Calculated properties

compound  case  functional  remark  C_Q(¹⁷O) [MHz]
amorphous InGaZnO4 quenched at 270 K/ps  O atom (bonded to 2 In, 1 Ga and 1 Zn; 2.69 Å from the defect) at an O vacancy holding one H (charge -1; as H on metal; the missing O was bonded to 2 In and 1 Ga; nearest metals Ga at 1.6 Å, In at 2.1 Å, In at 2.7 Å, Ga at 3.5 Å and Ga at 3.6 Å)  LAK on r²SCAN geometries  such values missed their lab check; a learned potential made the glass; it may ionize in a larger cell; metals trap two of the electrons, and in HSE06 such forms are almost never as stable as charge +1  3.40